{"compound": "TiZr2PbO8", "space_group": "P2", "method": "HSE06 hybrid DFT", "theoretical band-gap energy [eV]": 3.49}